DFT results

| crystal | space group | theory | remark | calculated extent of unoccupied surface states into the band gap [eV] | calculated band gap narrowing due to occupied surface states [eV] | calculated part of the energy gap Eg taken up by surface states [eV] |
|---|---|---|---|---|---|---|
| wurtzite-derived Zn2PN3 | - | a search for surface states (r2SCAN) | - | 0.15 | 0.04 | 0.19 |
| BiIrS | P213 | a search for surface states (r2SCAN) | may differ on a face or cut of like energy; a narrow gap among heavy atoms, without spin-orbit coupling | 0.32 | 0.27 | 0.59 |
| AlZn2PN4 | I-4, No. 82 | a search for surface states (r2SCAN) | - | 0.60 | 1.16 | 1.76 |
| Mg2AsN3 | Cmc2_1, No. 36 | a search for surface states (r2SCAN) | may differ on a face or cut of like energy | 0.43 | 0.04 | 0.47 |
| hexagonal barium titanate | - | a search for surface states (r2SCAN) | may differ on a face or cut of like energy; the crystal distorts in a learned potential | 0.00 | 0.29 | 0.29 |
| Be2PN3 | Cmc2_1, No. 36 | a search for surface states (r2SCAN) | - | 0.15 | 0.18 | 0.33 |
| tetragonal PbTiO3 | P4mm | a search for surface states (r2SCAN) | may differ on a face or cut of like energy | 0.00 | 0.00 | 0.00 |
| thallium antimony telluride (TlSbTe2) | R-3m, No. 166 | a search for surface states (r2SCAN+rVV10) | may differ on a face or cut of like energy | 0.00 | 0.00 | 0.00 |
| ordered CuIn0.5Al0.5TeSe | C2, No. 5 | a search for surface states (r2SCAN+rVV10) | may differ on a face or cut of like energy | 0.00 | 0.00 | 0.00 |
| scheelite-type LuVO4 | I41/a | a search for surface states (r2SCAN) | - | 0.01 | 0.00 | 0.01 |
| Ag3AsSe4 | Pmn2_1, No. 31 | a search for surface states (r2SCAN+rVV10) | - | 0.00 | 0.06 | 0.06 |
| Zn2BaO3 | Immm, No. 71 | a search for surface states (r2SCAN) | may differ on a face or cut of like energy | 0.09 | 0.00 | 0.09 |
| Cu2BaTe2 | Pnma, No. 62 | a search for surface states (r2SCAN+rVV10) | may differ on a face or cut of like energy | 0.00 | 0.00 | 0.00 |
| rhombohedral AlBiO3 | R3c, No. 161 | a search for surface states (r2SCAN) | a learned potential puts a cut that couldn't be used 0.26 J/m² lower | 0.29 | 0.04 | 0.34 |
| wolframite-type indium niobate | - | a search for surface states (r2SCAN) | - | 0.07 | 0.00 | 0.07 |
| ordered ZnSnAs0.5P1.5 | C2, No. 5 | a search for surface states (r2SCAN) | may differ on a face or cut of like energy | 0.29 | 0.00 | 0.29 |